{"compound": "β-Ga₂O₃:Ta (C2/m) with [Ta] = 3.2×10²¹ cm⁻³ (8.33% of the Ga sites)", "system": "periodically repeated neutral dopants, site with 6 O neighbors and point symmetry m, r2SCAN lattice constants of the pristine host, no SOC", "method": "TASK on r2SCAN geometries", "remark": "not checked against measurements; dopant states pin the Fermi level, so the carrier count is an estimate", "⟨E⟩ − E_VBM of the lowest majority-spin Ta d conduction-band level [eV]": 4.41, "bottom edge of the lowest Ta d level (majority spin) in the CB relative to the VBM [eV]": 4.14, "E_top(lowest majority-spin Ta d, CB) − E_VBM [eV]": 4.63, "electron occupancy of the lowest spin-up (majority) Ta d level in the conduction band [%]": 100, "PDOS weight on Ta of the lowest majority-spin Ta-d conduction-band level [%]": 77}